formula  symmetry  functional  remark  excess enthalpy over a mechanical mixture of C2/m Mg6SSe5 and C2/m Mg6STe5 [meV atom⁻¹]
Mg6STe4Se  C2  HSE06  doubtful: the cell and its end members may not have kept one structure  12.27